Calculated properties

solution-phase reaction SiH(CH$_{3}$)$_{2}$(OSiH$_{3}$) + H$_{2}$O → SiH(OH)(CH$_{3}$)$_{2}$ + SiH$_{3}$(OH) (solvent: water), undissociated molecules at 1 mol/L in pure water, no explicit solvent / ωB97M-V/C-PCM//B3LYP-D4 (remark: checked against only a few measurements) / reaction Gibbs energy Δ$_{r}$G at 25 °C 7.0 kJ/mol
the aqueous reaction S(O)2(OH)(OOH) + SiH4 → H2SO4 + SiH3(OH), undissociated molecules at 1 mol/L in pure water, no explicit solvent / ωB97M-V/SMD//B3LYP-D4 (remark: checked against only a few measurements) / reaction Gibbs energy Δ$_{r}$G at 25 °C -434.8 kJ/mol / electronic energy difference ΔE$_{el}$ (products minus reactants) -442.0 kJ/mol
reaction HCl + In(NH$_{2}$)$_{2}$(NH$_{3}$)(NHIn(NH$_{2}$)$_{2}$(NH$_{3}$)) → InCl(NH$_{2}$)$_{2}$(NH$_{3}$) + In(NH$_{2}$)$_{3}$(NH$_{3}$) in aqueous solution, undissociated molecules at 1 mol/L in pure water, no explicit solvent / r²SCAN-D4/SMD//B3LYP-D4 (remark: checked against only a few measurements) / reaction Gibbs energy Δ$_{r}$G at 25 °C -123.9 kJ/mol
solution-phase reaction H$_{2}$O$_{2}$ + SiH$_{3}$(OH) → H$_{2}$O + SiH$_{2}$(OH)$_{2}$ (solvent: water), undissociated molecules at 1 mol/L in pure water, no explicit solvent / ωB97M-V/SMD//B3LYP-D4 (remark: checked against only a few measurements) / reaction Gibbs energy Δ$_{r}$G at 25 °C -441.7 kJ/mol / electronic energy difference ΔE$_{el}$ (products minus reactants) -459.1 kJ/mol
the aqueous reaction HCl + Ge(OH)(SiH3)3 → H2O + GeCl(SiH3)3, undissociated molecules at 1 mol/L in pure water, no explicit solvent / ωB97M-V/SMD//B3LYP-D4 (remark: checked against only a few measurements) / reaction Gibbs energy Δ$_{r}$G at 25 °C -62.6 kJ/mol / electronic energy difference ΔE$_{el}$ (products minus reactants) -77.8 kJ/mol
solution-phase reaction SiF(SiH$_{3}$)$_{3}$ + NH$_{2}$OH → SiF(ONH$_{2}$)(SiH$_{3}$)$_{2}$ + SiH$_{4}$ (solvent: water), undissociated molecules at 1 mol/L in pure water, no explicit solvent / ωB97M-V/C-PCM//B3LYP-D4 (remark: checked against only a few measurements) / reaction Gibbs energy Δ$_{r}$G at 25 °C -94.2 kJ/mol
solution-phase reaction NH$_{2}$OH + SiH(SiH$_{3}$)(OSiH$_{3}$)$_{2}$ → SiH(ONH$_{2}$)(OSiH$_{3}$)$_{2}$ + SiH$_{4}$ (solvent: water), undissociated molecules at 1 mol/L in pure water, no explicit solvent / LC-ωPBE-D3(BJ)/SMD//B3LYP-D4 (remark: checked against only a few measurements) / reaction Gibbs energy Δ$_{r}$G at 25 °C -103.8 kJ/mol
aqueous reaction HF + C6H5F3Si (SMILES F[Si](F)(F)c1ccccc1) → SiF4 + C6H6 (SMILES c1ccccc1), undissociated molecules at 1 mol/L in pure water, no explicit solvent / ωB97M-V/SMD//B3LYP-D4 (remark: checked against only a few measurements; the continuum hydrates HF too weakly) / reaction Gibbs energy Δ$_{r}$G at 25 °C -112.1 kJ/mol / electronic energy difference ΔE$_{el}$ (products minus reactants) -108.5 kJ/mol
reaction H$_{2}$O$_{2}$ + Si(OH)$_{3}$(OAs(OH)$_{2}$) → Si(OH)$_{3}$(OOH) + As(OH)$_{3}$ in aqueous solution, undissociated molecules at 1 mol/L in pure water, no explicit solvent / DLPNO-CCSD(T)/CBS//B3LYP-D4 plus ωB97M-V/SMD solvation (remark: checked against only a few measurements) / reaction Gibbs energy Δ$_{r}$G at 25 °C 15.4 kJ/mol
solution-phase reaction HOCl + GeH$_{2}$(OH)(SiH$_{3}$) → HCl + GeH$_{2}$(OH)(OSiH$_{3}$) (solvent: water), undissociated molecules at 1 mol/L in pure water, no explicit solvent / r²SCAN-D4/SMD//B3LYP-D4 (remark: checked against only a few measurements) / reaction Gibbs energy Δ$_{r}$G at 25 °C -360.7 kJ/mol
aqueous reaction S(O)2(OH)(OOH) + H16OSi10 (SMILES O[Si]12[SiH2][SiH]3[SiH2][SiH]([SiH2][SiH]([SiH2]3)[SiH2]1)[SiH2]2) → H2SO4 + H16O2Si10 (SMILES O[Si]12O[SiH2][SiH]3[SiH2][SiH]([SiH2][SiH]([SiH2]3)[SiH2]1)[SiH2]2), undissociated molecules at 1 mol/L in pure water, no explicit solvent / LC-ωPBE-D3(BJ)/SMD//B3LYP-D4 (remark: checked against only a few measurements) / reaction Gibbs energy Δ$_{r}$G at 25 °C -513.8 kJ/mol
reaction HF + SiF$_{3}$(Si(GeH$_{3}$)$_{2}$(SiH$_{3}$)) → SiF$_{4}$ + SiH(GeH$_{3}$)$_{2}$(SiH$_{3}$) in aqueous solution, undissociated molecules at 1 mol/L in pure water, no explicit solvent / DLPNO-CCSD(T)/CBS//B3LYP-D4 plus ωB97M-V/SMD solvation (remark: checked against only a few measurements; the continuum hydrates HF too weakly) / reaction Gibbs energy Δ$_{r}$G at 25 °C -119.9 kJ/mol
aqueous conversion of H$_{3}$PO$_{4}$ + Ga(NH$_{2}$)$_{2}$(NH$_{3}$)(NHGa(NH$_{2}$)$_{2}$(NH$_{3}$)) into P(O)(OH)$_{2}$(OGa(NH$_{2}$)$_{2}$(NH$_{3}$)) + Ga(NH$_{2}$)$_{3}$(NH$_{3}$), undissociated molecules at 1 mol/L in pure water, no explicit solvent / ωB97M-V/C-PCM//B3LYP-D4 (remark: checked against only a few measurements) / reaction Gibbs energy Δ$_{r}$G at 25 °C -111.4 kJ/mol
solution-phase reaction H$_{2}$O$_{2}$ + Sn(OH)$_{3}$(OSnF$_{3}$) → SnF$_{3}$(OOH) + Sn(OH)$_{4}$ (solvent: water), undissociated molecules at 1 mol/L in pure water, no explicit solvent / PBE0-D3(BJ)/SMD//B3LYP-D4 (remark: checked against only a few measurements) / reaction Gibbs energy Δ$_{r}$G at 25 °C 22.9 kJ/mol
aqueous reaction H15FSi10 (SMILES F[SiH]1[SiH]2[SiH2][SiH]3[SiH2][SiH]([SiH2]2)[SiH2][SiH]1[SiH2]3) + S(O)2(OH)(OOH) → H15FOSi10 (SMILES F[SiH]1O[SiH]2[SiH2][SiH]3[SiH2][SiH]([SiH2]2)[SiH2][SiH]1[SiH2]3) + H2SO4, undissociated molecules at 1 mol/L in pure water, no explicit solvent / PBE0-D3(BJ)/SMD//B3LYP-D4 (remark: checked against only a few measurements) / reaction Gibbs energy Δ$_{r}$G at 25 °C -496.2 kJ/mol
the aqueous reaction H2O + Si(OH)3(PH2) → Si(OH)4 + PH3, undissociated molecules at 1 mol/L in pure water, no explicit solvent / ωB97M-V/SMD//B3LYP-D4 (remark: checked against only a few measurements) / reaction Gibbs energy Δ$_{r}$G at 25 °C -97.9 kJ/mol / electronic energy difference ΔE$_{el}$ (products minus reactants) -84.2 kJ/mol
solution-phase reaction Si(NH$_{2}$)$_{3}$(OSiH$_{3}$) + H$_{2}$O$_{2}$ → Si(NH$_{2}$)$_{3}$(OOH) + SiH$_{3}$(OH) (solvent: water), undissociated molecules at 1 mol/L in pure water, no explicit solvent / PBE0-D3(BJ)/SMD//B3LYP-D4 (remark: checked against only a few measurements) / reaction Gibbs energy Δ$_{r}$G at 25 °C 22.3 kJ/mol
solution-phase reaction HCl + HfF$_{3}$(NH$_{2}$) → NH$_{3}$ + HfF$_{3}$Cl (solvent: water), undissociated molecules at 1 mol/L in pure water, no explicit solvent / ωB97M-V/SMD//B3LYP-D4 (remark: checked against only a few measurements) / reaction Gibbs energy Δ$_{r}$G at 25 °C -85.4 kJ/mol / electronic energy difference ΔE$_{el}$ (products minus reactants) -95.5 kJ/mol
the aqueous reaction HF + Si(OH)3(Ge(GeH3)3) → SiF(OH)3 + GeH(GeH3)3, undissociated molecules at 1 mol/L in pure water, no explicit solvent / ωB97M-V/SMD//B3LYP-D4 (remark: checked against only a few measurements; the continuum hydrates HF too weakly) / reaction Gibbs energy Δ$_{r}$G at 25 °C -135.3 kJ/mol / electronic energy difference ΔE$_{el}$ (products minus reactants) -117.1 kJ/mol
aqueous process yielding P(O)(OH)$_{2}$(OGe(GeH$_{3}$)$_{3}$) + GeH$_{3}$(OH) from H$_{3}$PO$_{4}$ + Ge(GeH$_{3}$)$_{3}$(OGeH$_{3}$), undissociated molecules at 1 mol/L in pure water, no explicit solvent / r²SCAN-D4/SMD//B3LYP-D4 (remark: checked against only a few measurements) / reaction Gibbs energy Δ$_{r}$G at 25 °C -16.7 kJ/mol
the aqueous reaction Si(OH)3(OC(O)(CH3)) + H2O → CH3COOH + Si(OH)4, undissociated molecules at 1 mol/L in pure water, no explicit solvent / PBE0-D3(BJ)/SMD//B3LYP-D4 (remark: checked against only a few measurements) / reaction Gibbs energy Δ$_{r}$G at 25 °C -24.9 kJ/mol
solution-phase reaction H$_{2}$O$_{2}$ + SiF(OH)$_{2}$(NHSiH$_{3}$) → SiH$_{3}$(NH$_{2}$) + SiF(OH)$_{2}$(OOH) (solvent: water), undissociated molecules at 1 mol/L in pure water, no explicit solvent / PBE0-D3(BJ)/SMD//B3LYP-D4 (remark: checked against only a few measurements) / reaction Gibbs energy Δ$_{r}$G at 25 °C -1.9 kJ/mol
solution-phase reaction H$_{2}$O$_{2}$ + GeF$_{2}$(OH)(SiH$_{3}$) → H$_{2}$O + GeF$_{2}$(OH)(OSiH$_{3}$) (solvent: water), undissociated molecules at 1 mol/L in pure water, no explicit solvent / ωB97M-V/SMD//B3LYP-D4 (remark: checked against only a few measurements) / reaction Gibbs energy Δ$_{r}$G at 25 °C -415.4 kJ/mol / electronic energy difference ΔE$_{el}$ (products minus reactants) -432.0 kJ/mol
the aqueous reaction SiF3(CH2SiH3) + S(O)2(OH)(OOH) → SiF3(OCH2SiH3) + H2SO4, undissociated molecules at 1 mol/L in pure water, no explicit solvent / PBE0-D3(BJ)/SMD//B3LYP-D4 (remark: checked against only a few measurements) / reaction Gibbs energy Δ$_{r}$G at 25 °C -305.0 kJ/mol